First-principles data

At the r²SCAN level, In substituting for Al in Heusler TiCo2Al in Fm-3m (1 in 8) shows a lattice constant a of 5.831 Å, a mean distance from the doped site to its 8 nearest neighbours of 2.599 Å and a change in volume per atom of 1.657 %. At the rev-vdW-DF2 level, BaCdPBr in R3m shows a lattice constant a of 4.428 Å, a lattice constant c of 21.65 Å, a density of 4.888 g/cm³, a mean distance to the nearest neighbour of 2.929 Å and a mean distance from Br to its 3 nearest neighbours of 3.218 Å. According to r²SCAN, Ir5Co7 in Pmm2, #25 has a lattice constant a of 2.666 Å, a lattice constant b of 4.186 Å and a lattice constant c of 13.41 Å. According to r²SCAN, a substitutional B impurity at the O site in La3BiO in R-3m, #166 (1 out of 7) has a lattice constant a of 7.235 Å, a lattice constant c of 8.831 Å, a mean distance from the doped site to its 6 nearest neighbours of 2.608 Å and a change in volume per atom of 2.309 %. According to r²SCAN, a substitutional Sr impurity at the Ca site in Ca2CoC in I-42d, #122 (1 out of 12) has a lattice constant a of 9.966 Å, a lattice constant c of 3.588 Å, a mean distance from the doped site to its 4 nearest neighbours of 2.822 Å and a change in volume per atom of 1.352 %. At the r²SCAN level, Sr4PdZn3 in Pmm2 shows a lattice constant a of 4.527 Å, a lattice constant b of 4.548 Å and a lattice constant c of 11.78 Å. According to r²SCAN, KPbBi in P63mc, #186 has a lattice constant a of 4.687 Å, a lattice constant c of 12.65 Å, a density of 6.281 g/cm³, a mean distance to the nearest neighbour of 3.244 Å and a shortest distance between two atoms of 3.086 Å. According to r²SCAN, SrMg2Sn4 in P-1 has a lattice constant a of 6.482 Å, a lattice constant b of 6.991 Å and a lattice constant c of 9.111 Å. At the r²SCAN+rVV10 level, beta-InSe shows a lattice constant a of 4.016 Å and a lattice constant c of 17.01 Å. In experiments on InSe (P63/mmc), a = 4, c = 16.62 Å (β, exfoliated flakes, X-ray diffraction). At the r²SCAN level, a substitutional Ag impurity at the Cu site in IrCu2 in P-3m1, #164 (1 out of 18) shows a lattice constant a of 2.651 Å, a lattice constant c of 6.356 Å, a mean distance from the doped site to its 12 nearest neighbours of 2.668 Å and a change in volume per atom of 1.470 %. At the r²SCAN level, a substitutional Mn impurity at the Si site in stannite Cu2HgSiTe4 (1 out of 4) shows a lattice constant a of 6.150 Å, a lattice constant c of 11.91 Å, a mean distance from the doped site to its 4 nearest neighbours of 2.641 Å and a change in volume per atom of 0.484 %. According to r²SCAN, a substitutional Co impurity at the Ni site (site 1 of 2) in G-phase Ti6Ni7Al16 (1 out of 7) has a lattice constant a of 11.72 Å, a mean distance from the doped site to its 8 nearest neighbours of 2.398 Å and a change in volume per atom of -0.356 %. At the r²SCAN level, Zr substituting for Ba (9-fold site) in Ba2CaAu in P4mm (1 in 16) shows a lattice constant a of 3.888 Å, a lattice constant c of 10.68 Å, a mean distance from the doped site to its 9 nearest neighbours of 3.319 Å and a change in volume per atom of -2.868 %. According to r²SCAN, a substitutional N impurity at the C site in Yb3InC in Pm-3m, #221 (1 out of 7) has a lattice constant a of 4.877 Å, a mean distance from the doped site to its 6 nearest neighbours of 2.414 Å and a change in volume per atom of -0.776 %. According to r²SCAN, TaNb2CrN2 in P4/nmm has a lattice constant a of 3.072 Å and a lattice constant c of 15.47 Å. At the r²SCAN+rVV10 level, a substitutional As impurity at the Se site (site 5 of 5) in W3MoS3Se5 in Pm, #6 (1 out of 20) shows a lattice constant a of 5.637 Å, a lattice constant b of 3.259 Å, a lattice constant c of 12.85 Å, a mean distance from the doped site to its 3 nearest neighbours of 2.537 Å and a change in volume per atom of -0.659 %. At the r²SCAN level, a substitutional In impurity at the Hg site in Cd2HgS3 in P1, #1 (1 out of 6) shows a lattice constant a of 5.909 Å, a lattice constant b of 7.239 Å, a lattice constant c of 8.362 Å, a mean distance from the doped site to its 4 nearest neighbours of 2.505 Å and a change in volume per atom of 0.875 %. According to r²SCAN, Sn3Ge2Si7 in Cm, #8 has a lattice constant a of 13.42 Å, a lattice constant b of 4.047 Å and a lattice constant c of 11.57 Å. According to HSE, a substitutional Ru impurity at the Si site in β-Y2Si2O7 (1 out of 6) has a lattice constant a of 6.821 Å, a lattice constant b of 9.058 Å, a lattice constant c of 4.826 Å, a mean distance from the doped site to its 4 nearest neighbours of 1.867 Å and a change in volume per atom of 2.059 %. According to r²SCAN, a substitutional Al impurity at the In site in Ti8In2C3N3 in P-3m1, #164 (12.5% Al doping) has a lattice constant a of 3.068 Å, a lattice constant c of 23.81 Å, a mean distance from the doped site to its 12 nearest neighbours of 3.014 Å and a change in volume per atom of -0.542 %. According to r²SCAN, a substitutional Al impurity at the As site (site 2 of 3) in La2Co3CuAs4 in P-4m2, #115 (25% Al doping) has a lattice constant a of 4.145 Å, a lattice constant c of 9.962 Å, a mean distance from the doped site to its 4 nearest neighbours of 2.401 Å and a change in volume per atom of -0.456 %. According to r²SCAN, In substituting for Al (next to 6 Al, 2 Ir and 5 Pd) in IrPd3Al4 in R3 (1 in 16) has a lattice constant a of 6.962 Å, a lattice constant c of 8.323 Å, a mean distance from the doped site to its 13 nearest neighbours of 2.859 Å and a change in volume per atom of 1.595 %. At the r²SCAN level, Sc4Pt3Ga in R-3m shows a lattice constant a of 4.663 Å and a lattice constant c of 22.95 Å. At the r²SCAN level, a substitutional Zn impurity at the Ag site (next to 6 Ag and 6 Pt) in Pt2Ag3 in R-3m, #166 (1 out of 21) shows a lattice constant a of 2.807 Å, a lattice constant c of 35.36 Å, a mean distance from the doped site to its 12 nearest neighbours of 2.796 Å and a change in volume per atom of -0.572 %. According to GGA-PBEsol, Y2ScGa6 in P6/mmm, #191 has a lattice constant a of 7.315 Å, a lattice constant c of 3.704 Å, a density of 6.204 g/cm³, a mean distance to the nearest neighbour of 2.632 Å and a shortest distance between two atoms of 2.417 Å. According to HSE, La2Se3 in P21/m has a lattice constant a of 8.352 Å, a lattice constant b of 4.273 Å, a lattice constant c of 8.536 Å, a density of 5.620 g/cm³, a mean distance to the nearest neighbour of 2.957 Å and a β of the conventional cell of 93.12 °. In the lab, La2Se3 (I-43d) shows a density of 6.32 g/cm³. At the r²SCAN level, a substitutional S impurity at the N site (site 7 of 8) in Mo5Cr3N8 in P3m1, #156 (12.5% S doping) shows a lattice constant a of 2.829 Å, a lattice constant c of 22.55 Å, a mean distance from the doped site to its 6 nearest neighbours of 2.405 Å and a change in volume per atom of 5.184 %. At the GGA-PBEsol level, a substitutional Fe impurity at the Co site in Mg4Co in C2/c, #15 (1 out of 6) shows a lattice constant a of 7.851 Å, a lattice constant b of 12.65 Å, a lattice constant c of 5.138 Å, a mean distance from the doped site to its 10 nearest neighbours of 2.636 Å and a change in volume per atom of 0.111 %. At the r²SCAN level, Au3Al2 in Pnma, #62 shows a lattice constant a of 12.12 Å, a lattice constant b of 3.625 Å, a lattice constant c of 8.041 Å, a density of 12.13 g/cm³, a mean distance to the nearest neighbour of 2.590 Å and a shortest distance between two atoms of 2.579 Å. According to r²SCAN, Ir2Co5 in C2/m has a lattice constant a of 8.157 Å, a lattice constant b of 3.640 Å, a lattice constant c of 5.803 Å, a density of 13.22 g/cm³, a mean distance to the nearest neighbour of 2.560 Å and a β of the conventional cell of 98.08 °. According to r²SCAN, Ca2PtAl3 in P63/mmc, #194 has a lattice constant a of 5.593 Å and a lattice constant c of 8.742 Å. At the r²SCAN level, a substitutional Si impurity at the Ga site (site 2 of 2) in famatinite InGa3As4 (1 out of 12) shows a lattice constant a of 5.806 Å, a lattice constant c of 11.49 Å, a mean distance from the doped site to its 4 nearest neighbours of 2.399 Å and a change in volume per atom of 0.546 %.